formula, space group, functional, remark, total magnetic moment per atom [μB/atom]
CsScZr2N4, R-3m, DFT (r2SCAN), -, 0.00
Hf3CoSi3, C2/m, DFT (r2SCAN), -, 0.00
LaC9, P6/mmm, r2SCAN+rVV10, -, 0.00
CsLa2PS2, P6_3/mmc, r2SCAN+rVV10, -, 0.00
ordered OsGa0.5Al1.5, C2, r2SCAN+rVV10, -, 0.00
La23RuO24(O2)12, Pm, PBE0, the magnetic order is undecided, 0.04
Li2Ta7C6N2, P-3m1, DFT (r2SCAN), -, 0.00
NiPd4Al, Cmmm, DFT (r2SCAN), -, 0.00